PBEsol gives AlBSb2 (#160) (+0.75% isotropic strain within the (0001) plane) a mean atomic volume of 23.7 Å³/atom.
rev-vdW-DF2 predicts that AuInO2 (P4mm) has an E_f of -0.41 eV/atom.